vacancy-ordered double perovskite Rb2WCl6 (space group Fm-3m), neutral W vacancy, 36-atom cell, from the pure elements
functional: DFT (PBEsol)
formation energy: 2.91 eV

Ti$_{3}$MoAl$_{8}$ (space group Imm2, #44), neutral C interstitial defect (C$_{\mathrm{i}}$), 24-atom supercell, elemental reference states
functional: PET-OMat-S (machine-learned potential)
formation energy: 0.12 eV